Computed values

Task: estimate the DFT-r2SCAN result for Ru occupying a Ni site at the coincidence-site-lattice Σ9 (221)[1-10] symmetric tilt boundary in CsCl-type NiAl (on the Ni site under the strongest compression, 1 solute/0.74 nm²) (remark: not checked against measurements).
Answer: energy of the segregated solute minus that of the solute on a substitutional site in bulk NiAl 0.86 eV